{"formula": "ScNi", "sg": "#221", "case": "(110) facet, 17.7 Å film", "xc": "PBEsol", "surface energy [J/m^2]": 1.4}
{"formula": "Ru2Pt2NiAl5", "sg": "#123", "case": "(110) facet, 8.6 Å film", "xc": "MACE-MPA-0 (machine-learned potential)", "surface energy [J/m^2]": 1.6}
{"formula": "Sc2IrAg", "sg": "#225", "case": "(110) facet, 4.6 Å film", "xc": "r2SCAN", "surface energy [J/m^2]": 1.3}
{"formula": "Sc2TeS", "sg": "P63/mmc", "case": "(11-20) surface, 7.6 Å film", "xc": "r2SCAN", "surface energy [J/m^2]": 1.0}
{"formula": "Ni3Sn2Sb2", "sg": "#8", "case": "(010) facet, 8.1 Å film", "xc": "HSE06", "remark": "doubtful: it includes the strain energy of another functional's geometry", "surface energy [J/m^2]": 0.9}
{"formula": "SrIr2Si2", "sg": "P4/nmm", "case": "(100) surface, 6.2 Å film", "xc": "HSE06", "remark": "doubtful: it includes the strain energy of another functional's geometry", "surface energy [J/m^2]": 1.4}
{"formula": "YAsSe", "sg": "Pnma", "case": "(010) surface, 5.8 Å film", "xc": "WC", "remark": "doubtful: it includes the strain energy of another functional's geometry", "surface energy [J/m^2]": 1.4}
{"formula": "CaCu2Al", "sg": "P63/mmc", "case": "(10-10) surface, 3.6 Å film", "xc": "HSE06", "remark": "doubtful: it includes the strain energy of another functional's geometry", "surface energy [J/m^2]": 1.3}
{"formula": "AuAsTe", "sg": "C2/m", "case": "(100) surface, 11.8 Å film", "xc": "MS0", "remark": "doubtful: it includes the strain energy of another functional's geometry", "surface energy [J/m^2]": 0.3}
{"formula": "cubic CeO2", "case": "(111) facet, 15.6 Å film", "xc": "r2SCAN", "surface energy [J/m^2]": 0.9, "experimental value": "CeO2 (Fm-3m): mean surface energy 1.16 J/m² (surface enthalpy, anhydrous surface, averaged over facets, calorimetry on nanoparticles)"}
{"formula": "Nb2Co3Ge", "sg": "#194", "case": "(10-10) facet, 8.4 Å film", "xc": "r2SCAN", "surface energy [J/m^2]": 2.9}
{"formula": "V2AlN", "sg": "#194", "case": "(11-20) facet, 7.1 Å film", "xc": "r2SCAN+D3(BJ)", "surface energy [J/m^2]": 2.9}
{"formula": "C54 TiGe2", "case": "(001) facet, 10.9 Å film", "xc": "r2SCAN+rVV10", "remark": "doubtful: it includes the strain energy of another functional's geometry", "surface energy [J/m^2]": 1.8}
{"formula": "VIr3", "sg": "#194", "case": "(10-10) facet, 9.4 Å film", "xc": "PET-OMat-S (machine-learned potential)", "surface energy [J/m^2]": 2.7}
{"formula": "NbCr", "sg": "#221", "case": "(110) facet, 4.3 Å film", "xc": "MACE-MPA-0 (machine-learned potential)", "surface energy [J/m^2]": 2.1}
{"formula": "Ta3Te4", "sg": "P63/m", "case": "(0001) surface, 3.6 Å film", "xc": "PBEsol", "surface energy [J/m^2]": 0.6}
{"formula": "Ti2MoGe2Si4", "sg": "C222", "case": "(001) surface, 19.6 Å film", "xc": "mBEEF", "remark": "doubtful: it includes the strain energy of another functional's geometry", "surface energy [J/m^2]": 2.1}
{"formula": "Cu2RhSe4", "sg": "#10", "case": "(001) facet, 17.1 Å film", "xc": "r2SCAN+D3(BJ)-ATM", "surface energy [J/m^2]": 0.7}
{"formula": "Al6PAs5", "sg": "#5", "case": "(100) facet, 12.0 Å film", "xc": "LDA", "remark": "doubtful: it includes the strain energy of another functional's geometry", "surface energy [J/m^2]": 0.9}
{"formula": "MoSi2-type OsAl2", "case": "(101) facet, 8.9 Å film", "xc": "r2SCAN", "surface energy [J/m^2]": 2.7}
{"formula": "Sr2AuSb", "sg": "#225", "case": "(110) facet, 8.2 Å film", "xc": "PBEsol", "surface energy [J/m^2]": 0.6}
{"formula": "YMnAu4", "sg": "#123", "case": "(110) facet, 5.0 Å film", "xc": "HSE06", "remark": "doubtful: it includes the strain energy of another functional's geometry", "surface energy [J/m^2]": 0.8}
{"formula": "MgNiIn", "sg": "#62", "case": "(010) facet, 10.7 Å film", "xc": "r2SCAN", "surface energy [J/m^2]": 1.0}
{"formula": "Mn2Fe4Ni", "sg": "#166", "case": "(10-11) facet, 10.5 Å film", "xc": "MACE-MPA-0 (machine-learned potential)", "surface energy [J/m^2]": 2.6}
{"formula": "IrPt2Sn4", "sg": "#166", "case": "(11-20) facet, 10.6 Å film", "xc": "r2SCAN", "surface energy [J/m^2]": 1.1}
{"formula": "Ni2B", "sg": "Fm-3m", "case": "(311) surface, 8.7 Å film", "xc": "vdW-DF2", "remark": "doubtful: it includes the strain energy of another functional's geometry", "surface energy [J/m^2]": 2.0}
{"formula": "GeSc2Te4", "sg": "#119", "case": "(100) facet, 5.8 Å film", "xc": "r2SCAN", "surface energy [J/m^2]": 0.2}
{"formula": "Mg2ZrRh", "sg": "#139", "case": "(100) facet, 10.7 Å film", "xc": "LDA", "remark": "doubtful: it includes the strain energy of another functional's geometry", "surface energy [J/m^2]": 1.5}
{"formula": "Ba4AsSe2", "sg": "#63", "case": "(010) facet, 15.1 Å film", "xc": "r2SCAN", "surface energy [J/m^2]": 0.5}
{"formula": "Y3Ge2", "sg": "#127", "case": "(101) facet, 3.7 Å film", "xc": "PET-OMat-S (machine-learned potential)", "surface energy [J/m^2]": 1.3}
{"formula": "Hf4MoPd3", "sg": "#123", "case": "(110) facet, 9.2 Å film", "xc": "HSE12s", "remark": "doubtful: it includes the strain energy of another functional's geometry", "surface energy [J/m^2]": 1.8}
{"formula": "RbNaS", "sg": "#129", "case": "(100) facet, 7.0 Å film", "xc": "PET-OMAD-S (machine-learned potential)", "surface energy [J/m^2]": 0.4}